- Cu3In2GaO6 (space group C2/m): WC mixing energy relative to CuGaO₂ and CuInO₂ in the R3̄m structure 13.43 meV/atom
- Cu3 Ga2 In1 O6 (space group C2/m): LDA (remark: doubtful: it includes the strain energy of another functional's geometry) mixing energy relative to CuGaO₂ and CuInO₂ in the R3̄m structure 15.07 meV/atom